First-principles data

rVV10 predicts that GeGa2Te4 in No. 166 has a mean atomic volume of 28.6 A^3/atom.